r2SCAN+rVV10 run on bare Ru(0001), surface Ru atom (bonded to 9 Ru, and to S of the adsorbate; 0.2 Å above the adsorbate-free surface's top heavy atom) beside reacted SF6 (split into F3S (on Ru) and 3 × F (on Ru)), coverage 0.99 per nm² (remark: other products may be lower) finished: lower end of the Ru–Ru bond-length range = 2.74 Å, largest bonded Ru–Ru distance = 2.77 Å, Ru–S(ads) bond length = 2.01 Å